Computed values

- InGaZnO<sub>4</sub> in the amorphous phase, O atom (bonded to 2 In, 1 Ga and 1 Zn; 3.44 Å from the defect) at an O vacancy holding one H (charge -1; as H on metal; the missing O was bonded to 3 In and 1 Ga; nearest metals Ga at 1.5 Å, Zn at 1.9 Å, Ga at 2.2 Å, Zn at 3.2 Å and Ga at 3.3 Å): DFT (r2SCAN) (remark: not checked against measurements; a learned potential made the glass; metals trap two of the electrons, and in HSE06 such forms are almost never as stable as charge +1; without the cell's charged background, about 0.2 eV higher per unit of positive charge; with the core hole its sign may differ) initial-state ΔBE(O 1s) vs. the O mean in the defect-free film 0.71 eV, O 1s binding energy shift without final-state effects, relative to the same atom in the absence of the defect 0.03 eV